Simulation summary

We ran hybrid DFT (HSE06) on a Si dangling bond (backed by two Si and one Ge, a model of the Pb1 centre) near the interface of SiO2 on fully strained Si0.5Ge0.5(001) (a_∥ = a_Si) (1.0 Å into the Si0.5Ge0.5 from interface 1, total charge +1, reaction: Si-H + H on an anion → bare Si + H2) (remark: one path at one site in one model; the reactants have a lower arrangement; this method missed its lab check) and found that its forward barrier is 0.31 eV.

When As on O's site in alpha-quartz SiO2 (space group P3221) (net spin 1 μB at charge +2 and 0 μB at charge +1, in a metastable form at charge +2) is calculated with hybrid DFT (HSE06) (remark: the spin is unsure; a lower state was found; such barriers missed their lab check, and real ones can be far lower), the classical capture barrier from the configuration-coordinate curves (hole capture at charge +1) is 0.04 eV and the Marcus capture barrier (hole capture at charge +1) is 0.04 eV.